DFT results

We ran ωB97M-V//r²SCAN+rVV10 on the reaction Hf* + 4 F* + 4 Al(CH3)3(g) → Hf(CH3)4(g) + 4 AlF(CH3)2(g) at the added Hf atom (originally bonded to 6 F) on HfF4 (100) with one HfF4 unit added (1.52 nm² cell) (remark: r2SCAN+rVV10 missed its lab check on which materials etch) and found that its overall reaction energy, normalized per atom removed is 3.28 eV.